In-Ga-Zn oxide (amorphous, 2:1:3 metal atomic ratio), O atom (bonded to 2 In and 1 Ga; 2.94 Å from the defect) at an O vacancy holding one H (charge -1; as H on metal; the missing O was bonded to 3 In and 1 Zn; nearest metals In at 2.0 Å, Zn at 2.4 Å, In at 2.4 Å, In at 2.5 Å and Zn at 2.9 Å) / HSE06 on r2SCAN geometries (remark: such values missed their lab check; a learned potential made the glass; metals trap two of the electrons, and in HSE06 such forms are almost never as stable as charge +1; includes a lasting rearrangement of the glass) / quadrupole coupling C_Q of ¹⁷O 5.51 MHz
hexagonal La₂O₃(0001) hydroxylated to 10.0 OH groups/nm², surface O atom (bonded to 2 H and 2 La; donating an H bond to F, donating an H bond to O; 0.2 Å above the adsorbate-free surface's top heavy atom) beside intact adsorbed MoF6, 0.83 nm⁻² coverage / r2SCAN ΔSCF on r2SCAN+rVV10 geometries (remark: its lab check passed, but had no case like this; one of several forms of this termination; the surface is metastable, as it has a lower form; the substrate's O line converged slowly; a bond of the surface opens; a little less sure, as it converged slowly) / core-level O 1s binding-energy shift (relative to the substrate's own line) 4.35 eV / final-state (screening) part of the O 1s shift (relative to the substrate's own line) 2.01 eV
carbon in Fd3̄m, cubic, oxygen-vacancy complex, M_tot = 2 μ_B at q = 0, M_tot = 3 μ_B at q = -1 / r2SCAN (remark: a lower electronic state was found; the spin is unsure; the carrier changes its orbital on the way; from an extrapolated curve; such barriers missed their lab check, and real ones can be far lower) / classical capture barrier from the configuration-coordinate curves (hole capture at charge -1) 0.37 eV
MgO in Fm-3m, Al on Mg's site next to N on O's site, in its lowest form at each charge / DD-r2SCAN (remark: not checked against measurements) / transition level above valence band (+1/0) 2.99 eV / pressure coefficient of the transition level's height above the valence band (+1/0) -2 meV/GPa / pressure coefficient of the transition level's depth below the conduction band (+1/0) 67 meV/GPa
fluorite calcium difluoride, bismuth at the calcium position / DD-RSH-CAM / distance from the Bi atom to its nearest neighbour, F (charge -2) 2.26 Å / displacement of the Bi atom from the lattice site (charge -2) 0.76 Å / distance from the Bi atom to its nearest neighbour, F (charge -3) 2.39 Å / displacement of the Bi atom from the lattice site (charge -3) 0.91 Å
monoclinic hafnium(IV) oxide, vacancy on the oxygen sublattice paired with zirconium at the hafnium position, charge -2, on the O site with 4 Hf at 2.14 to 2.25 Å, atom: Zr with 6 O at 2.11 to 2.30 Å, part of the defect / HSE06 ΔSCF on r2SCAN geometries (remark: such values missed their lab check, which had only other elements; the ground state's spin is unsure) / core-level Zr 3d binding-energy shift (relative to Zr on Hf's site at charge 0) -3.51 eV
bare Ag(111), ordered monolayer of the thiol C11H25NS (R-SH → RS* + ½ H2, R = 11-aminoundecyl), 3.97 molecules per nm², 2 per cell / optB88-vdW on rev-vdW-DF2 geometries (remark: not checked against measurements; without the metal adatoms that real thiolates bind) / reaction energy per molecule (from the uncoated surface and the gas, negative if favourable) -2.07 eV
Al₃InAs₄ in P4̄3m, cubic, boron at the aluminum position, ordered alloy / r2SCAN / Bader charge of the B atom (defect charge 0) 0.27 e
reaction cyclo[C(CH₂)CCHCHCH]* → cyclo[C(CH₂)CCCHCH]* + H* on Al-terminated D023-ZrAl₃(110) / optB88-vdW//rev-vdW-DF2 (remark: the same calculation in rev-vdW-DF2 missed its lab check) / activation barrier from the adsorbed reactant 1.29 eV
cleavage of fluorine from surface-bound SiClF₃, with SiClF₂ and F both staying adsorbed, on Mo₅Si₃(110) terminated by silicon / RPBE//rev-vdW-DF2 (remark: not checked against measurements) / reaction energy (each species adsorbed separately) -0.09 eV
transition state of the gas-phase protolysis Si(CH3)2(N(CH3)2)(OH) + H2O → Si(CH3)(N(CH3)2)(OH)2 + CH4, reaction path with spin multiplicity 1 / ωB97X-D3(BJ) / magnitude of the imaginary frequency 1287 cm-1 / Si-H distance (additional bond between the two reactants) 1.86 Å / Si-H Mayer bond order (additional bond between the two reactants) 0.14 / total Hirshfeld charge on the first reactant's atoms 0.00 e
twofold-coordinated O with a dangling bond (bonded to two Hf) near the a-HfO₂/monolayer-WS₂ interface, distance from interface 2 into the amorphous HfO₂: 1.2 Å / HSE06+D3(BJ) (remark: one site in one model; a metastable level; the defect moves or rebonds away from this site; this method missed its lab check) / transition level above valence band of monolayer WS2 (+1/0) 0.49 eV
(0001) face of AlN with three quarters of its outermost aluminum atoms bound to OH and the remainder to H₂O, C atom (in C2H3O2; bonded to 3 H and C) of reacted acetic acid (split into C2H3O2 (on Al) and H (on O)), 1.00 nm⁻² coverage / r2SCAN ΔSCF on r2SCAN+rVV10 geometries (remark: its lab check passed, but had no case like this; the slab has an unscreened polarization field; the surface is metastable, as it has a lower form; the slab's own field lowers the top's lines by roughly 0.55 eV against the substrate's; other products may be lower) / core-level C 1s binding energy (from the vacuum level of the adsorbate-free surface, calibrated to one measured line) 290.08 eV
the transition state of the gas-phase ligand exchange Ni(CH2CHCH2)Cp + SiCl(CH3)3 → NiCpCl + Si(CH2CHCH2)(CH3)3, singlet path / ωB97X-D3(BJ) / Si-C distance (forming bond) 2.18 Å / Si-C Mayer bond order (forming bond) 0.49
undercoordinated C site (three Si neighbors, one dangling bond) to which O has been added near the boundary between SiO₂ and the polar planes of 4H-SiC, at a depth of 0.9 Å in 4H-SiC, measured from interface 2 between its C face (0001̄) and SiO₂ / HISS (remark: one site in one model; shallow levels aren't counted; a lower structure may be missing; the passivant also bonds to other atoms) / stable charge with the Fermi level at the VBM of 4H-SiC 1 e / stable charge with the Fermi level at the CBM of 4H-SiC -1 e
elemental silicon-I, substitutional beryllium dopant, charge -1, spin 1/2, about Cs symmetry, nucleus: Si with 4 Si at 2.36 to 2.37 Å, 3.91 Å from the atom with the most spin / HSE06 (remark: probably depends on the cell's size; the isotropic part lacks core polarization) / principal ²⁹Si hyperfine value (smallest in size) -2.41 MHz / principal ²⁹Si hyperfine value (middle in size) -2.57 MHz / principal ²⁹Si hyperfine value (largest in size) -14.5 MHz